Computed values

Formula & Symmetry & Method & ΔHf [eV/atom] \\
\hline
MgIr2Be2 & P4/mbm & DFT-r2SCAN & -0.58 \\
K₃PtO₄ & I4/mmm & DFT-r2SCAN & -1.24 \\
Na₂Sb₂HTe₂O₁₂F & Imm2 & HSEsol & -1.44 \\
CsTlGa₂S₄ & C2/c & DFT-r2SCAN & -1.02 \\